Computed values

HfN (hafnium nitride) (space group No. 225), vacancy-mediated migration of Au, on Hf's site, paired with a vacancy of Hf / DFT-r2SCAN (remark: not checked against measurements) / E$_b$(solute–vacancy), with E$_b$ > 0 for attraction: 1.03 eV
NiAl (nickel monoaluminide) (space group No. 221), vacancy-mediated migration of In, on Al's site, paired with a vacancy of Al / optB86b-vdW on r²SCAN geometries (remark: not checked against measurements) / E$_b$(solute–vacancy), with E$_b$ > 0 for attraction: 0.38 eV
TaB2 (space group P6/mmm), Cu migration by the vacancy mechanism, on Ta's site, paired with a vacancy of Ta / RPBE on r²SCAN geometries (remark: not checked against measurements) / E$_b$(solute–vacancy), with E$_b$ > 0 for attraction: 0.13 eV
WC (tungsten carbide) (space group No. 187), vacancy-mediated migration of Si, on W's site, paired with a vacancy of W / DFT-r2SCAN (remark: not checked against measurements) / E$_b$(solute–vacancy), with E$_b$ > 0 for attraction: 1.01 eV
TiSi$_2$ (titanium disilicide) (space group No. 70), vacancy-mediated migration of Rh, on Ti's site, paired with a vacancy of Ti, axes a < b < c / optB86b-vdW on r²SCAN geometries (remark: not checked against measurements) / E$_b$(solute–vacancy), with E$_b$ > 0 for attraction: 0.42 eV
TaSi$_2$ (tantalum disilicide) (space group No. 180), vacancy-mediated migration of Ag, on Ta's site, paired with a vacancy of Ta / DFT-r2SCAN (remark: not checked against measurements) / E$_b$(solute–vacancy), with E$_b$ > 0 for attraction: 0.20 eV
TiAl$_3$ (titanium trialuminide) (space group No. 139), vacancy-mediated migration of Co, on Al's site, paired with a vacancy of Al / RPBE on r²SCAN geometries (remark: not checked against measurements; the host rearranges differently round the pair and the lone vacancy) / E$_b$(solute–vacancy), with E$_b$ > 0 for attraction: 0.20 eV
TiB$_2$ (titanium diboride) (space group No. 191), vacancy-mediated migration of Cu, on Ti's site, paired with a vacancy of Ti / DFT-r2SCAN (remark: not checked against measurements; may not be converged with the cell's size) / E$_b$(solute–vacancy), with E$_b$ > 0 for attraction: -0.15 eV
Ta$_2$N (ditantalum nitride) (space group No. 162), vacancy-mediated migration of Cu, on Ta's site, paired with a vacancy of Ta / optB86b-vdW on r²SCAN geometries (remark: not checked against measurements) / E$_b$(solute–vacancy), with E$_b$ > 0 for attraction: 0.14 eV
TiN (titanium nitride) (space group No. 225), vacancy-mediated migration of Mn, on N's site, paired with a vacancy of N / PBEsol on r²SCAN geometries (remark: not checked against measurements) / E$_b$(solute–vacancy), with E$_b$ > 0 for attraction: 0.22 eV
MoC (space group P-6m2), Co migration by the vacancy mechanism, on C's site, paired with a vacancy of C / RPBE on r²SCAN geometries (remark: not checked against measurements) / E$_b$(solute–vacancy), with E$_b$ > 0 for attraction: 0.66 eV
TiC (titanium carbide) (space group No. 225), vacancy-mediated migration of Ag, on Ti's site, paired with a vacancy of Ti / RPBE on r²SCAN geometries (remark: not checked against measurements) / E$_b$(solute–vacancy), with E$_b$ > 0 for attraction: 2.32 eV